* Ga7 V6 (Cm): DFT-r2SCAN magnetisation 0.041 T, spin polarisation at Fermi level -15 %
* CuZrF6 (I4/mmm): DFT-r2SCAN magnetisation 0.089 T
* SrUVO6 (P312): r²SCAN+U magnetisation 0.088 T
* Ba2 Cu1 F14 Mg1 Ni2 (P1̄): r²SCAN+U magnetisation 0.046 T, spin polarisation at Fermi level 100 %
* UHSeI (R3m): r²SCAN+rVV10 magnetisation 0.24 T
* La12YIn3 (P4/mmm): DFT-r2SCAN magnetisation 0.011 T, spin polarisation at Fermi level 5 %
* Mg1 Ni2 Pd8 (P1̄): DFT-r2SCAN magnetisation 0.25 T, spin polarisation at Fermi level -51 %
* Ba2 Pd1 Sn1 (R3m): r²SCAN+rVV10 magnetisation 0.025 T, spin polarisation at Fermi level 45 %